{"formula": "Si0.733Tc0.267C", "sg": "F-43m", "case": "random alloy", "xc": "DFT (r2SCAN)", "mean sizes of spin moments in atomic spheres (Tc) [μB]": 0.34}
{"formula": "ZrFe0.75Co0.25Si", "sg": "No. 62", "case": "random alloy", "xc": "DFT (r2SCAN)", "mean sizes of spin moments in atomic spheres (Zr) [μB]": 0.07, "mean sizes of spin moments in atomic spheres (Fe) [μB]": 2.38, "mean sizes of spin moments in atomic spheres (Co) [μB]": 0.70}
{"formula": "Mg1.238Mn0.762Si", "sg": "No. 225", "case": "random alloy", "xc": "DFT (r2SCAN)", "mean sizes of spin moments in atomic spheres (Mn) [μB]": 4.00}
{"formula": "Co2Fe0.5Hf0.5Al", "sg": "Fm-3m", "case": "random alloy", "xc": "DFT (r2SCAN)", "mean sizes of spin moments in atomic spheres (Co) [μB]": 1.05, "mean sizes of spin moments in atomic spheres (Fe) [μB]": 2.98, "mean sizes of spin moments in atomic spheres (Hf) [μB]": 0.18, "mean sizes of spin moments in atomic spheres (Al) [μB]": 0.06}
{"formula": "Ni0.5Co0.5Al", "sg": "Pm-3m", "case": "random alloy", "xc": "DFT (r2SCAN)", "mean sizes of spin moments in atomic spheres (Ni) [μB]": 0.12, "mean sizes of spin moments in atomic spheres (Co) [μB]": 0.87}
{"formula": "V0.5Mn0.5B", "sg": "No. 63", "case": "random alloy", "xc": "DFT (r2SCAN)", "mean sizes of spin moments in atomic spheres (V) [μB]": 0.11, "mean sizes of spin moments in atomic spheres (Mn) [μB]": 2.22}
{"formula": "Cu0.25Ag0.75CrSe2", "sg": "No. 160", "case": "random alloy", "xc": "DFT (r2SCAN)", "mean sizes of spin moments in atomic spheres (Cr) [μB]": 2.93, "mean sizes of spin moments in atomic spheres (Se) [μB]": 0.09}
{"formula": "Co0.75Sc0.25Pt3", "sg": "No. 221", "case": "random alloy", "xc": "DFT (r2SCAN)", "mean sizes of spin moments in atomic spheres (Co) [μB]": 2.30, "mean sizes of spin moments in atomic spheres (Pt) [μB]": 0.23}
{"formula": "Ga0.933Mn0.067Sb", "sg": "No. 216", "case": "random alloy", "xc": "r²SCAN+rVV10", "mean sizes of spin moments in atomic spheres (Mn) [μB]": 4.10}
{"formula": "Gd1.25La0.75CuO4", "sg": "No. 139", "case": "random alloy", "xc": "DFT (r2SCAN)", "mean sizes of spin moments in atomic spheres (Gd) [μB]": 6.84, "mean sizes of spin moments in atomic spheres (Cu) [μB]": 0.48}
{"formula": "B0.969Fe0.031As", "sg": "No. 216", "case": "random alloy", "xc": "DFT (r2SCAN)", "mean sizes of spin moments in atomic spheres (Fe) [μB]": 1.10}
{"formula": "SrRu1.5As0.5O6", "sg": "No. 162", "case": "random alloy", "xc": "DFT (r2SCAN)", "mean sizes of spin moments in atomic spheres (Ru) [μB]": 1.44}
{"formula": "Ti0.75V0.25O2", "sg": "No. 61", "case": "random alloy", "xc": "DFT (r2SCAN)", "mean sizes of spin moments in atomic spheres (V) [μB]": 0.74}
{"formula": "Hf0.75Cr0.25N", "sg": "Fm-3m", "case": "random alloy", "xc": "DFT (r2SCAN)", "mean sizes of spin moments in atomic spheres (Cr) [μB]": 2.42}
{"formula": "Cu2Cd0.75Fe0.25GeSe4", "sg": "No. 121", "case": "random alloy", "xc": "DFT (r2SCAN)", "mean sizes of spin moments in atomic spheres (Fe) [μB]": 3.30}
{"formula": "LuNi0.75Cr0.25O3", "sg": "P21/c", "case": "random alloy", "xc": "r²SCAN+U", "mean sizes of spin moments in atomic spheres (Cr) [μB]": 1.74, "mean sizes of spin moments in atomic spheres (Ni) [μB]": 1.30}
{"formula": "Gd0.75Y0.25VO4", "sg": "I41/amd", "case": "random alloy", "xc": "DFT (r2SCAN)", "mean sizes of spin moments in atomic spheres (Gd) [μB]": 6.88}
{"formula": "CaV0.375Zr0.625O3", "sg": "Pnma", "case": "random alloy", "xc": "r²SCAN+U", "mean sizes of spin moments in atomic spheres (V) [μB]": 0.77}
{"formula": "Mn0.75Sc0.25IrSi", "sg": "No. 62", "case": "random alloy", "xc": "DFT (r2SCAN)", "mean sizes of spin moments in atomic spheres (Mn) [μB]": 3.88, "mean sizes of spin moments in atomic spheres (Ir) [μB]": 0.05}
{"formula": "LaV0.75Rh0.25O3", "sg": "No. 14", "case": "random alloy", "xc": "r²SCAN+U", "mean sizes of spin moments in atomic spheres (V) [μB]": 1.48}
{"formula": "Al3FeC3", "sg": "R-3m", "case": "random alloy", "xc": "DFT (r2SCAN)", "mean sizes of spin moments in atomic spheres (Fe) [μB]": 2.85}
{"formula": "Bi1.75Ru0.25Te3", "sg": "No. 166", "case": "random alloy", "xc": "r²SCAN+rVV10", "mean sizes of spin moments in atomic spheres (Ru) [μB]": 0.22}
{"formula": "Cu2Cd0.5Mn0.5SiS4", "sg": "No. 31", "case": "random alloy", "xc": "DFT (r2SCAN)", "mean sizes of spin moments in atomic spheres (Mn) [μB]": 4.19}
{"formula": "Al0.867Mn0.133As", "sg": "No. 216", "case": "random alloy", "xc": "DFT (r2SCAN)", "mean sizes of spin moments in atomic spheres (Mn) [μB]": 3.90}